[DFT-PBEsol] (111)-oriented silicon with hydrogen surface termination outside the reaction site, band of the twist of SiH2 bonded to Cl and Si (one mode per cell) at the reacting site after the step SiH2Cl2(g) → SiH2Cl* + Cl* (at two neighbouring top atoms (bare Si and bare Si)), 1.2 nm² cell (remark: not checked against measurements; the product may have lower forms): surface-normal component of the infrared intensity per cell = 0.2 km/mol
[PBEsol ΔSCF on r2SCAN+rVV10 geometries] clean (0001) surface of hexagonal La2O3, O atom (bonded to C, and to 3 La of the surface) of intact adsorbed Mo(CO)6, coverage 0.83 per nm² (remark: its lab check passed, but had no case like this; the substrate's O line converged slowly; a bond of the surface opens; a little less sure, as it converged slowly): binding energy offset of the oxygen 1s photoemission peak from the substrate's own peak = 2.29 eV
[r2SCAN+rVV10] amorphous Si40C44H60 (SiC:H, [H] = 42 at.%), reaction Si-Si + H2S → Si-SH + H-Si of one molecule with one Si-Si bond, at one 2.4 Å bond picked for a low transition state, with the attacked Si bonded to 3 C and 1 Si, and the leaving Si to 3 C and 1 Si at angles of 96°, 101° and 118° to the bond, before the molecule comes (remark: the glass is a bond-switching model): q_Bader(attacked Si) = 2.12 e, net Bader charge on the departing Si = 2.00 e
[r2SCAN+rVV10 with PBEsol's Born charges and ε∞] BaTiO3 (perovskite, 8 f.u. cell, 1 La in place of Ba, 1 Sc in place of Ti), one quasi-random cell, stress-free, space group R3m, pseudocubic axes a ≤ b ≤ c, single domain at 0 K and fixed strain (remark: this method missed its lab check; the cell is polar, so this may be a frozen ferroelectric's response): lowest principal static dielectric constant = 35.2, middle eigenvalue of the static dielectric tensor = 62.1, static dielectric constant κ along the highest-permittivity principal axis = 62.1
[CCSD(T)//ωB97X-D3(BJ)] gas-phase dissociation MgCl(NEt2) → MgCl + NEt2 (remark: not checked against measurements): dissociation energy at 0 K = 3.13 eV
[optB88-vdW//rev-vdW-DF2] Ni(dmap)2 adsorbed on Al/Ni-terminated NiAl(110) precovered with 11.0 H per nm², 1.64 nm² cell, dmap: 1-dimethylamino-2-propoxide (remark: the same calculation in rev-vdW-DF2 missed its lab check on clean surfaces): adsorption energy ΔE_ads (exothermic negative) = -2.32 eV, E_ads − E_ads(clean surface), positive if weaker = 0.02 eV
[r2SCAN ΔSCF on r2SCAN+rVV10 geometries] W(110) (clean surface), N atom (bonded to H, C and N, and to W of the surface) of intact adsorbed benzotriazole, coverage 0.88 per nm² (remark: not checked against measurements): core-level N 1s binding-energy shift (relative to N bonded to H, C and N in gaseous benzotriazole, after adding the adsorbate-free surface's work function) = -1.47 eV, initial-state part of the N 1s shift (relative to N bonded to H, C and N in gaseous benzotriazole, after adding the adsorbate-free surface's work function) = 1.34 eV, final-state (screening) part of the N 1s shift (relative to N bonded to H, C and N in gaseous benzotriazole, after adding the adsorbate-free surface's work function) = -2.81 eV
[DFT-r2SCAN] Ga dissolved interstitially in a-SiCN:H with 21% H, Fermi level at mid-gap (remark: not checked against measurements; the glass is a bond-switching model; the guest binds to a flaw of the glass in some cells): q of the most stable charge state = 1 e
[r2SCAN+rVV10] wurtzite-type GaN with strontium substituted on 25% and titanium on 25% of the cation sites, stress-free, one quasi-random Ga24Sr12Ti12N48 cell, single domain: e33^clamped-ion = -0.84 C/m², internal-strain part of the piezoelectric stress constant e33 = 2.01 C/m², clamped-ion elastic stiffness constant c33 = 314 GPa
[HSE06 on r2SCAN geometries] InGaZnO4 in the amorphous phase, O atom (bonded to 3 In, 1 Ga and 1 Zn; 3.91 Å from the defect) at an O vacancy (charge +2; the missing O was bonded to 2 Ga and 1 Zn; nearest metals Zn at 2.1 Å, Ga at 2.4 Å, Zn at 2.9 Å, Ga at 2.9 Å and In at 3.1 Å) (remark: such values missed their lab check; a learned potential made the glass): nuclear quadrupole coupling constant C_Q of ¹⁷O = 0.75 MHz
[DFT-PBEsol] Sb_4 on TiN(111):NH, with NH in all sites of the next N layer, lowest form found, unreacted with the surface (remark: the same calculation in r2SCAN+rVV10 missed its lab check; the intact adatom is only metastable; an idealized termination): energy released per atom when isolated adatoms aggregate into the cluster (positive if exothermic) = 1.53 eV, energy required to detach a single atom from the cluster onto the bare surface as an isolated adatom = 2.64 eV
[r2SCAN+rVV10] vacuum-separated ZrO2 (001) slab containing 3 cation planes and constructed from the non-centrosymmetric orthorhombic structure (space group Pca2_1), polar axis c, bare (remark: not checked against measurements; it may have no barrier to the lower form; only metastable): vacuum-level shift on going from the negatively to the positively polarised face = -2.25 eV
[DFT-r2SCAN] hexagonal WC [P-6m2, no. 187], WC-type structure, in tension along [0001], other stresses relaxed: small-strain Young's modulus = 936 GPa
[optB88-vdW//rev-vdW-DF2] elementary step AlCl3* → AlCl2* + Cl* on Al3Sc(111) (Al/Sc termination, N(CH3)2 precoverage 4.3 nm⁻²), 1.16 nm² cell (remark: the same calculation in rev-vdW-DF2 missed its lab check on clean surfaces' barriers; the saddle has no imaginary mode on a rigid slab; the surface itself rearranges): saddle-point energy with respect to the gaseous reactant = -1.10 eV
[r2SCAN+rVV10 on rev-vdW-DF2 geometries] unmodified cobalt (0001), ordered monolayer of the phosphonic acid C10H6F17O3P (R-PO(OH)2 → RPO3H* + ½ H2, R = 1H,1H,2H,2H-perfluorodecyl), 3.17 molecules per nm², 1 per cell (remark: not checked against measurements; uncertain by about 0.2 μB): ΔM_spin of the FM slab upon adsorption = 0.5 μB per molecule
[LC-ωPBE-D3(BJ)/SMD//B3LYP-D4] wet-etch step in which HBr in water breaks the Ga-N bond of the GaN cluster model GaCl2(H2O)-NH2, 3 further explicit waters, etchant at 1 mol/L, its parts already together, a path on which the metal first binds the new group (remark: this method missed its lab check; the change with temperature is unreliable; the metal has fewer neighbors than in many solids, so may react far more easily than its film; the metal may hold too few waters; ωB97M-V's barriers on metals are below measured ones): log₁₀(k_TST/s⁻¹) per bond (80 °C, [preassociated etchant] = 1 M) = 4.8
[HSE06 ΔSCF on r2SCAN+rVV10 geometries] bare AlN (10-10) substrate, C atom (in C12H10Co2O6; bonded to O, C and 2 Co) of reacted dicobalt hexacarbonyl tert-butylacetylene (rearranged), coverage 0.59 per nm² (remark: its lab check passed, but had no case like this; other products may be lower; less sure, as electrons probably drifted into a level that the hole pulls down): BE(C 1s) relative to E_vac of the surface prior to adsorption (single-line experimental calibration) = 291.17 eV
[r2SCAN-D4//ωB97X-D3(BJ)] product complex of the gas-phase ligand exchange Ru(CH2CHCH2)2(cod) + SiH2Cl2 → Ru(CH2CHCH2)(cod)Cl + SiH2ClCH2CHCH2, singlet; cod: 1,5-cyclooctadiene (remark: not checked against measurements): H − H(separated reactants) at 298 K = 14.5 kJ mol⁻¹
[RPBE//r2SCAN+rVV10] amorphous HfO2 surface with an OH density of 6.7 nm⁻², etch step *Hf + *OH + HF(g) + HF(g) → *Hf-F + HF(g) + H2O(g) (HF turning OH into H2O, with a second HF as the proton's relay), 1.19 nm² cell (remark: not checked against measurements; one patch of a glass that a learned potential made): joint adsorption energy of both molecules prior to reaction, with negative values for bound states = -0.85 eV, ΔE_rxn (separated reactants → separated products) = -0.02 eV, minimum ΔE_rxn over the sites sampled (separated reactants → separated products) = -0.79 eV, energy of reaction from the isolated reactants to the adsorbed products, without desorption = -0.85 eV
[DFT-r2SCAN] amorphous In-Ga oxide (In:Ga = 1:5), Ga atom (bonded to 5 O; 3.85 Å from the defect) at interstitial H (charge -1; as H on metal; nearest metals Ga at 1.6 Å, In at 2.0 Å, In at 3.3 Å, Ga at 3.4 Å and Ga at 3.5 Å) (remark: not checked against measurements; a learned potential made the glass; usually not the lowest form at this charge; without the cell's charged background, about 0.2 eV higher per unit of positive charge; with the core hole its sign may differ): ΔEB(Ga 1s, initial state) with respect to the pristine-film Ga average = -0.43 eV, initial-state Ga 1s core-level shift (CLS) from the same atom's binding energy in the pristine structure = 0.08 eV
[DFT-PBEsol] perovskite-type BaTiO3/BaSnO3 superlattice with (110) interfaces, 3 and 1 cation planes in turn, stress-free, space group Pmm2, pseudocubic axes a ≤ b (remark: not checked against measurements; the cell is polar, so this may be a frozen ferroelectric's response): ionic contribution to the polarization based on formal charges = 17.9 μC cm⁻²
[RPBE on r2SCAN geometries] tetragonal IrO2 [P42/mnm, no. 136], Fe-on-O substitution (remark: not checked against measurements): Fe impurity formation energy, referenced to bulk Fe and O2 = 3.87 eV
[ωB97M-V//ωB97X-D3(BJ)] gaseous InMe2(iPr-amd), name: (N,N'-diisopropylacetamidinato)dimethylindium: proportion of N 2p character in the vertically ionised molecular orbital = 87 %, proportion of C 2p character in the vertically ionised molecular orbital = 7 %, r_rms of the orbital vacated on vertical ionisation = 1.9 Å
[r2SCAN+rVV10//rev-vdW-DF2] Al(CH3)F2* → Al(CH3)F* + F* on the Al-terminated Ni2Al3(10-11) surface (remark: the same calculation in rev-vdW-DF2 missed its lab check): activation energy from the adsorbed reactant = 0.61 eV, saddle-point energy with respect to the gaseous reactant = -1.97 eV
[HSE06 ΔSCF on r2SCAN geometries] wurtzite GaN, B–Be defect pair (B_Ga–Be_i), charge +2, atom: B with 3 N at 1.45 to 1.55 Å and 1 Be at 1.89 Å, part of the defect (remark: such values missed their lab check, which had only other elements): B 1s BE shift referenced to the boron-on-gallium defect with charge 0 = 1.01 eV
[harmonic transition-state theory on r2SCAN+rVV10//rev-vdW-DF2] the reaction Al(CH3CH(CH2)CH3)(EtCp)* → Al(EtCp)* + CH3CH(CH2)CH3* on Al/Ru-terminated RuAl(110) (remark: the same calculation in rev-vdW-DF2 missed its lab check on barriers; an adsorbate's ring lies on the surface, and has nearly left its metal; the slab's lower magnetic state isn't used): lg(k_fwd/s⁻¹) at 200 °C = 5.8, lg(k_fwd/s⁻¹) at 300 °C = 6.9, lg(k_fwd/s⁻¹) at 400 °C = 7.7
[ωB97X-D3(BJ)] gas-phase protolysis ScCp3 + HCOOH → Sc(HCOO)Cp2 + CpH: ΔSr(T = 298 K, P = 1 bar) = 19.3 J/(mol K)
[DFT-r2SCAN] a-In-Zn-O (cation ratio In:Zn = 1:3), Zn atom (bonded to 4 O; 3.88 Å from the defect) at an O vacancy holding one H (charge +1; as H on metal; the missing O was bonded to 3 In and 1 Zn; nearest metals In at 2.0 Å, In at 2.3 Å, Zn at 2.6 Å, In at 2.7 Å and In at 3.6 Å) (remark: such values missed their lab check; a learned potential made the glass; the sign means little, as η is near 1): C_Q(⁶⁷Zn) = 22.9 MHz, asymmetry ηQ of the quadrupole coupling tensor = 0.91
[PBEsol ΔSCF on r2SCAN+rVV10 geometries] OH-terminated amorphous Al2O3 (7.2 OH nm⁻²), F atom (in F5W; bonded to W) of the adsorbed product of the step O-H* + WF6 → O-WF5* + HF, coverage 0.90 per nm² (remark: not checked against measurements; one small patch, and a learned potential made the glass; the surface is metastable, as it has a lower form; the product may have lower forms; less sure, as electrons probably drifted into a level that the hole pulls down): F 1s core-level shift (CLS) from the line of F bound to W in gas-phase WF6 = -3.01 eV
[DD-r2SCAN + one-dimensional multiphonon theory with HSE06 coupling] rhombohedral LaAlO3 [R-3c, no. 167], H interstitial, net spin 1 μB at charge 0 and 0 μB at charge -1 (remark: one charge is never the lowest (negative U); one vibration describes it poorly; from an extrapolated curve; such values missed their lab check badly, and real capture can be far faster): direct multiphonon electron capture cross-section at 300 K, charge state 0 = 1.1e-14 cm²
[DFT-r2SCAN] O vacancy with added H and OH near the interface of SiO2 on Si0.5Ge0.5(001) strained to Si, 0.3 Å into the Si0.5Ge0.5 from interface 1 (remark: one site in one model; this method missed its lab check): O-H bond length, charge state 0 = 0.967 Å, harmonic O-H stretching-mode wavenumber (q = 0) = 3730 cm⁻¹, anharmonic O–H stretching frequency, charge state 0 = 3546 cm⁻¹, O-D stretch frequency in the harmonic approximation, charge state 0 = 2716 cm⁻¹, anharmonic O–D stretching-mode wavenumber (q = 0) = 2617 cm⁻¹
[DFT-r2SCAN] amorphous multicomponent oxide with In, Ga and Zn cations in a mole ratio of 3:2:1, In atom (bonded to 6 O; 2.70 Å from the defect) at interstitial H (charge +1; as a hydroxyl; nearest metals Ga at 2.3 Å, Zn at 2.5 Å, Ga at 2.7 Å, In at 2.7 Å and Ga at 3.0 Å) (remark: such values missed their lab check, which had only other elements; a learned potential made the glass): ¹¹⁵In C_Q = -294 MHz, asymmetry ηQ of the quadrupole coupling tensor = 0.83